DFT results

Calculations on La2Ni3PtSb4 [P-4m2] with hybrid DFT (HSE06) yield a theoretical electronic band gap of 0.00 eV.